First-principles data

compound & symmetry & case & theory & surface energy σ [J m⁻²] \\
\hline
cubic SnO2 & Pa-3 & (001) surface, 5.1 Å slab & PBE+D3 & 1.57 \\